crystal; system; functional; remark; initial-state In 1s core-level binding energy shift relative to the In average in the defect-free film [eV]; In 1s BE shift (initial state only, same atom, defective minus pristine) [eV]
reduced-density amorphous InGaZnO4 (ρ = 5.53 g cm⁻³); "In atom (bonded to 6 O; 3.54 Å from the defect) at an O vacancy holding one H (charge +1; as H on metal; the missing O was bonded to 3 In and 1 Ga; nearest metals Ga at 1.9 Å, In at 2.2 Å, In at 2.4 Å, In at 2.6 Å and Zn at 3.3 Å)"; r2SCAN meta-GGA; "not checked against measurements; a learned potential made the glass; includes a lasting rearrangement of the glass; without the cell's charged background, about 0.2 eV higher per unit of positive charge; with the core hole its sign may differ"; 0.04; 0.15